Calculated properties

Task: estimate the ωB97X-D3(BJ) result for gaseous HfH(N(CH3)2)3.
Answer: dipole moment μ 2.07 D

Q: What does PBE0-D3(BJ) give for gaseous TaCl3 (remark: a ground state's spin is unsure)?
A: The electric dipole moment is 0.36 D, the highest occupied molecular orbital (HOMO) energy is -5.91 eV, the calculated ε_LUMO − ε_HOMO is 3.30 eV, the zero-point vibrational energy (ZPVE) is 8.3 kJ/mol, the standard-state entropy at 298 K is 343 J/(mol K) and the harmonic frequency of the mode with the highest IR intensity is 380 cm^-1.

Task: estimate the PBE0-D3(BJ) result for gaseous HfMe (remark: spin-orbit coupling is treated only roughly).
Answer: electric dipole moment 0.37 D, highest occupied molecular orbital (HOMO) energy -4.46 eV, calculated ε_LUMO − ε_HOMO 2.89 eV, zero-point vibrational energy (ZPVE) 84.6 kJ/mol, standard-state entropy at 298 K 274 J/(mol K) and harmonic frequency of the mode with the highest IR intensity 1138 cm^-1

Task: estimate the PBE0-D3(BJ) result for gaseous BiMe2(NH2).
Answer: electric dipole moment 1.40 D, highest occupied molecular orbital (HOMO) energy -6.76 eV, calculated ε_LUMO − ε_HOMO 6.30 eV, zero-point vibrational energy (ZPVE) 253.4 kJ/mol, standard-state entropy at 298 K 381 J/(mol K) and harmonic frequency of the mode with the highest IR intensity 506 cm^-1

Task: estimate the scalar-relativistic r2SCAN result for a two-atom system of uncharged Cr and Ag in free space (lowest electronic state found, positive if the Ag end is positive).
Answer: dipole moment at a separation of 0.25 Å -0.43 D, dipole moment at a separation of 0.3 Å 1.03 D, dipole moment at a separation of 0.35 Å 1.54 D, dipole moment at a separation of 0.4 Å 1.47 D, dipole moment at a separation of 0.45 Å 1.64 D and dipole moment at a separation of 0.5 Å 1.99 D

Task: estimate the scalar-relativistic r2SCAN result for a two-atom system of uncharged Be and Sb in free space (lowest electronic state found, positive if the Sb end is positive).
Answer: dipole moment at a separation of 1.5 Å -1.73 D, dipole moment at a separation of 1.6 Å -2.13 D, dipole moment at a separation of 1.8 Å -2.58 D, dipole moment at a separation of 2 Å -2.73 D and dipole moment at a separation of 2.2 Å 0.46 D

Q: What does ωB97M-V without VV10//ωB97X-D3(BJ) give for gaseous Co(C2H4) (name: (ethylene)cobalt) (remark: a ground state's spin is unsure; spin-contaminated)?
A: The μ is 0.80 D.

Q: What does PBE0-D3(BJ) give for gaseous Cu(Me-amd) (Me-amd: N,N'-dimethylacetamidinato)?
A: The electric dipole moment is 0.30 D, the highest occupied molecular orbital (HOMO) energy is -5.13 eV, the calculated ε_LUMO − ε_HOMO is 3.56 eV, the zero-point vibrational energy (ZPVE) is 341.4 kJ/mol, the standard-state entropy at 298 K is 403 J/(mol K) and the harmonic frequency of the mode with the highest IR intensity is 1577 cm^-1.

Task: estimate the ωB97M-V without VV10//ωB97X-D3(BJ) result for gaseous SiMe(SH) (name: methyl(sulfanyl)silicon).
Answer: μ 0.49 D

Task: estimate the ωB97M-V without VV10//ωB97X-D3(BJ) result for gaseous SnHF (name: fluorohydridotin).
Answer: μ 2.82 D

Q: What does ωB97X-D3(BJ) give for gaseous Rh(CH2CHCH2)(C2H5)I(CO)2?
A: The dipole moment μ is 5.47 D.

Q: What does scalar-relativistic r2SCAN give for a two-atom system of uncharged Cr and Sr in free space (lowest electronic state found, positive if the Sr end is positive)?
A: The dipole moment at a separation of 0.25 Å is 0.91 D, the dipole moment at a separation of 0.3 Å is 1.39 D, the dipole moment at a separation of 0.35 Å is 1.90 D, the dipole moment at a separation of 0.4 Å is 2.56 D, the dipole moment at a separation of 0.45 Å is 1.58 D and the dipole moment at a separation of 0.5 Å is 2.57 D.